Computed values

LaAlSe2 [Cm], at 1.5 GPa by GGA-PBEsol → volume 23.4 A^3/atom
intermetallic Ce₄Pt₃Au [Pmm2, No. 25] by DFT-LDA → volume 22.5 A^3/atom
Pd4SnSb [P4mm], on the lattice of Ag4SnSb by GGA-PBEsol → mean NN distance 2.772 Å, average distance from the Pd site to the atoms in its nearest-neighbour shell 2.960 Å
intermetallic RhMn₃Ag₂ [Pm, No. 6] by PET-OMat-S (machine-learned potential) (remark: doubtful) → heat of formation 0.21 eV per atom
Ti₂Rh₂Co₂ZnAl [Imma, No. 74] by HSE → electronic density of states near the Fermi level (within about 0.4 eV) 0.405 states/eV per atom
IrPb2 [Fm-3m] by BEEF-vdW → elastic modulus C44 17.95 GPa, Poisson's ratio (Hill) 0.358, longitudinal sound speed in the polycrystalline material 2.845 km/s, transverse elastic wave velocity in the polycrystal 1.337 km/s, Debye temperature ΘD from the average sound velocity 151.6 K
InAl₃Sb₂As₂ [R3m, No. 160], -2.25% biaxial strain in (0001), no Poisson relaxation by PBEsol+SOC → calculated electronic band gap 0.00 eV
zirconium selenide ZrSe₃ [Cmcm, No. 63], -1% biaxial strain parallel to (010) by r2SCAN+D3(BJ) → maximum distance from Zr to its first-shell neighbors 2.857 Å, strain along the (010) plane normal 0.478 %
intermetallic ScMnPd₂ [P4/mmm, No. 123] by MACE-MPA-0 (machine-learned potential) → heat of formation -0.61 eV per atom
Fe₂P₂O₇ [P2₁/c, No. 14] by MS1 → highest spin moment of any atom 3.688 μ_B
Co4PdCu [P-6], +0.8% uniaxial strain along [11-20] by GGA-PBEsol → electronic density of states near the Fermi level (within about 0.2 eV) 0.920 states/eV per atom, spin polarization ratio near the Fermi energy -68.76 %, highest spin moment of any atom 1.771 μ_B, E_strained − E_unstrained 0.496 meV/atom, tension-positive uniaxial stress 1.746 GPa
B₄As₃N [P4̄3m, No. 215] by GGA-PBEsol → volume 11.4 A^3/atom
lead tin telluride Pb₃SnTe₄ [C2/m, No. 12], -1% biaxial strain parallel to (001) by r²SCAN → unit-cell edge length a 15.08 Å, b 4.546 Å, cell length c 8.022 Å, theoretical density 7.682 g/cm^3, mean NN distance 3.207 Å, shortest bond length from Te to its first coordination sphere 3.181 Å
intermetallic HfMnRhFe [P4̄2m, No. 111] by SevenNet-l3i5 (machine-learned potential) → volume 14.7 A^3/atom
Co3Ga2Al [I4/mmm], I4/mmm order with 56% unlike pairs by GGA-PBEsol → volume 11.4 A^3/atom
manganese indium nitride Mn₂InN [P6₃/mmc, No. 194] by r²SCAN (remark: not the ground state; doubtful: it includes the strain energy of another functional's geometry) → heat of formation -0.04 eV per atom